DFT results

A neutral Al vacancy (V_Al) (site 1 of 2) in Ga3Al4P7 (R3) (28-atom cell) was studied in LDA (remark: doubtful: the moment doesn't fit the electron count, so bands are partly filled on this k-mesh), where its M_tot per cell equals 2.161 μB and its largest local spin magnetic moment μ_spin equals 0.447 μB.

Experimentally, bulk CuWO4 (P-1) has a band gap of 2.3 eV. The (110) surface plane of triclinic CuWO4 (6.9 Å film) was studied in HSE (remark: not the ground state), where its calculated band gap Eg equals 2.78 eV.

Within LDA, a neutral B interstitial (B_i) in Ag6Zn6Sn (C2/m) (26-atom cell, from the pure elements) (remark: doubtful: it includes the strain energy of another functional's geometry) is found to have an E_f of 1.89 eV.

Mn substituting for Fe (next to 4 Fe and 4 Ni) in Fe6Co2PtNi (P4mm) (16.7% Mn) was studied in r²SCAN, where its N(E) within ~0.4 eV of EF equals 0.575 states/eV per atom, its DOS spin polarization near EF equals -53.20 %, its M_tot per cell equals 23.03 μB and its largest local spin magnetic moment μ_spin equals 3.491 μB.

Within SG4, the (100) surface plane of Ba2Cu2O3 (C2/m) (6.5 Å film) is found to have an ionization energy of 3.31 eV.

Within rVV10, Nb2W2STe7 (P3m1) is found to have a N(E) within ~0.4 eV of EF of 0.526 states/eV per atom.

Within HSEsol, a neutral O interstitial (O_i) in CrRu2Zn (P4/mmm) (32-atom cell) is found to have a N(E) within ~0.4 eV of EF of 0.393 states/eV per atom.

Within HSE, BiTeO4 (Cc) is found to have a calculated largest Eg near the Fermi energy of 3.827 eV and a calculated E_gap (HOMO-LUMO) of 3.827 eV.

The (110) surface of Pd5Sn (C2/m) (10.8 Å film) was studied in r²SCAN, where its E_surf equals 1.58 J/m^2.

CsMnBiCl6 (P312) was studied in HSE06+SOC, where its calculated largest Eg near the Fermi energy equals 3.751 eV, its calculated E_gap (HOMO-LUMO) equals 3.751 eV, its largest local spin magnetic moment μ_spin equals 4.557 μB and its maximum magnitude of the site-projected orbital moment equals 0.001 μB.

A (110)-oriented film of BeGeN2 (about 7 Å thick (on the ordered crystal's own axes), with Ca for the outermost Be) was studied in rVV10, where its ionization energy equals 2.95 eV.

Ti2Ag3 (P4/nmm) was studied in r²SCAN, where its formation energy per atom equals 0.02 eV per atom.

The (10-10) surface of MgCN2 (R-3m) (7.5 Å film) was studied in HSE (remark: doubtful: it includes the strain energy of another functional's geometry), where its E_surf equals 1.42 J/m^2.

Within HSE, a neutral Ta vacancy (site 2 of 2) in CrTiTaC3 (Cm) (24-atom cell, from the pure elements) (remark: doubtful: it includes the strain energy of another functional's geometry) is found to have an E_f of 8.09 eV.

Within MS1, In at the Sn position (In_Sn) (site 2 of 4) in Sn4S7Te (Pm) (12.5% In) (remark: doubtful: the average over energy may be far from the value at the Fermi level itself, and can even change the other way) is found to have a N(E) within ~0.4 eV of EF of 0.383 states/eV per atom.

Within rVV10, a 2D form of Mo2Se3Te (C2/m) (2 layers) is found to have an average electron effective mass of 0.66 m_0.

Ta at the Mo position (Ta_Mo) (site 2 of 3) in TiMo3S2Se6 (P3m1) (1 in 12) was studied in GFN1-xTB (tight binding) (remark: doubtful: it relaxed to a cell whose proportions differ from the given one's by over 8%), where its N(E) within ~0.4 eV of EF equals 0.432 states/eV per atom.

Within HSE, the (110) surface of Li4IrO5 (I4/m) (9.4 Å film) is found to have a calculated band gap Eg of 0.00 eV.

Within r²SCAN, a neutral Mo vacancy in MoIrCo3Ni3 (P-4m2) (32-atom cell, from the pure elements) is found to have an E_f of 1.34 eV.

The (010) surface of BaCu2Al (Pmmn) (3.5 Å film) was studied in TM, where its calculated band gap Eg equals 0.00 eV.

Na at the Ca position (Na_Ca) in Ba3CaAu (R-3m) (1 in 7) was studied in r²SCAN, where its a-axis length equals 9.123 Å, its c lattice constant equals 11.23 Å, its ⟨d⟩ from the doped site to its 12 NNs equals 4.590 Å and its volume change per atom equals 0.118 %.

Within HSE, Be at the Mg position (Be_Mg) in Mg2Cd3STe4 (Cm) (1 in 6) is found to have a calculated largest Eg near the Fermi energy of 1.765 eV and a calculated E_gap (HOMO-LUMO) of 1.765 eV.

The (11-20) surface plane of Sc2Pd3Sn2 (R3m) (4.5 Å film) was studied in HSE (remark: doubtful: it includes the strain energy of another functional's geometry), where its E_surf equals 1.21 J/m^2.

A neutral H interstitial (H_i) in SrAlSi2 (P-3m1) (32-atom cell) was studied in GGA-PBEsol, where its N(E) within ~0.4 eV of EF equals 0.219 states/eV per atom.

The (110) surface plane of Ir3Rh2 (I4/mmm) (7.6 Å film) was studied in HSE12s, where its N(E) within ~0.2 eV of EF equals 1.236 states/eV per atom.

A neutral La vacancy in La2Au4GaSi3 (P-4m2) (30-atom cell) was studied in r2SCAN+rVV10+SOC, where its N(E) within ~0.4 eV of EF equals 0.384 states/eV per atom.

zircon-type LuVO4 (I41/amd) was studied in LDA, where its formation energy per atom equals -3.31 eV per atom.

Within HSE, the (11-20) surface plane of BaSrIrGa (R3m) (8.7 Å film) (remark: doubtful: it includes the strain energy of another functional's geometry) is found to have an E_surf of 0.54 J/m^2.

Within GGA-PBEsol, a neutral Co-on-Ti antisite (site 1 of 3) in Ti5Co6Ni (C2/m) (24-atom cell, from the pure elements) is found to have an E_f of 1.12 eV.

Zn substituting for Fe in FePt5 (P-62m) (1 in 6) was studied in r²SCAN, where its a-axis length equals 4.791 Å, its c lattice constant equals 4.526 Å, its ⟨d⟩ from the doped site to its 12 NNs equals 2.779 Å and its volume change per atom equals 0.120 %.

Ti at the Cr position (Ti_Cr) in CrPd3Au2 (P2/m) (1 in 4) was studied in r²SCAN, where its N(E) within ~0.4 eV of EF equals 0.659 states/eV per atom, its DOS spin polarization near EF equals 8.20 %, its M_tot per cell equals 3.65 μB and its largest local spin magnetic moment μ_spin equals 3.668 μB.

Mn at the Cr position (Mn_Cr) in Ti2Cr2AlC3 MAX phase (8.33% Mn) was studied in r²SCAN, where its N(E) within ~0.4 eV of EF equals 0.342 states/eV per atom, its DOS spin polarization near EF equals 26.79 %, its M_tot per cell equals 23.9 μB and its largest local spin magnetic moment μ_spin equals 2.599 μB.